Simulation summary

r2SCAN+rVV10 with HSE06 band edges gives a wolframite InNbO₄(010)/rhombohedral IrF₃(011̄2) stack a VBM of InNbO₄ relative to IrF₃ of -1.30 eV and a CBM of InNbO₄ relative to IrF₃ of 0.337 eV.
r2SCAN+rVV10 with HSE06 band edges predicts that an ε-GaSe(0001)/antifluorite Na₂Te(111) stack has a VBM of GaSe relative to Na₂Te of -0.838 eV and a CBM of GaSe relative to Na₂Te of -1.78 eV.
r2SCAN+rVV10 with HSE06 band edges predicts that a cubic La₂Hf₂O₇(110)/c-BN(110) stack has a VBM of La₂Hf₂O₇ relative to BN of -0.815 eV and a CBM of La₂Hf₂O₇ relative to BN of -0.703 eV.
r2SCAN+rVV10 with HSE06 band edges predicts that a tetragonal AgGaSe₂(101)/cubic InP(110) stack has a VBM of AgGaSe₂ relative to InP of 0.0665 eV and a CBM of AgGaSe₂ relative to InP of 0.0732 eV.
r2SCAN+rVV10 with HSE06 band edges predicts that a cubic AlP(110)/cubic BaO(100) stack, coincidence cell 2 has a VBM of AlP relative to BaO of 0.590 eV and a CBM of AlP relative to BaO of -0.372 eV.
r2SCAN+rVV10 with HSE06 band edges gives Pm-3m KTaO3(100) on Pm-3m SrTiO3(100) a VBM of KTaO₃ relative to SrTiO₃ of -0.780 eV and a CBM of KTaO₃ relative to SrTiO₃ of -0.686 eV.
r2SCAN+rVV10 with HSE06 band edges predicts that a tetragonal Cu₂ZnGeS₄(001)/monoclinic Zn₃Mo₂O₉(001) stack has a VBM of Cu₂ZnGeS₄ relative to Zn₃Mo₂O₉ of 2.59 eV and a CBM of Cu₂ZnGeS₄ relative to Zn₃Mo₂O₉ of -0.149 eV.
r2SCAN+rVV10 with HSE06 band edges predicts that a trigonal Li₂ZrF₆(101̄1)/hexagonal MoTe₂(0001) stack has a VBM of Li₂ZrF₆ relative to MoTe₂ of -6.72 eV and a CBM of Li₂ZrF₆ relative to MoTe₂ of 1.05 eV.
r2SCAN+rVV10 with HSE06 band edges predicts that a rhombohedral KLaO₂(101̄4)/cubic CaS(100) stack has a VBM of KLaO₂ relative to CaS of -0.0220 eV and a CBM of KLaO₂ relative to CaS of 1.71 eV.
r2SCAN+rVV10 with HSE06 band edges predicts that a cubic Xe(100)/β-BeO₂H₂(011) stack has a VBM of Xe relative to BeO₂H₂ of -0.0362 eV and a CBM of Xe relative to BeO₂H₂ of -0.670 eV.
r2SCAN+rVV10 with HSE06 band edges gives an orthorhombic Ca₂Ge(011)/TiO₂(101) [I4₁/amd] stack a VBM of Ca₂Ge relative to TiO₂ of 2.95 eV and a CBM of Ca₂Ge relative to TiO₂ of 0.0496 eV.
r2SCAN+rVV10 with HSE06 band edges predicts that a cubic CsCl(110)/cubic ZnS(100) stack has a VBM of CsCl relative to ZnS of -1.66 eV and a CBM of CsCl relative to ZnS of 1.53 eV.